Simulation summary

NbMoS3Se (P3m1), at 2 GPa by GFN1-xTB (tight binding) → density of states within about 0.2 eV of the Fermi level 0.737 states/eV per atom